Formula, Space group, System, Theory, Remark, Result
rubidium ruthenium hydride (Rb₃RuH₆), "Fm-3m, cubic", P = 3 GPa, GGA-PBEsol, -, net magnetic moment μ 0.10 μ_B/atom
Pd-Pb compound Pd₃Pb₄, "R-3m, rhombohedral", -, GGA-PBEsol, -, volume 23.0 Å³/atom
Cd2Zn3Ga3, R32, +2% biaxial strain in the (0001) plane, GGA-PBEsol, doubtful, DOS within ~0.2 eV of EF 0.352 states/eV per atom; E(ε) − E(0) 1.488 meV/atom
Ac2CrAlO6, P4/mmm, -, r2SCAN+rVV10, not the ground state, net magnetic moment μ 0.30 μ_B/atom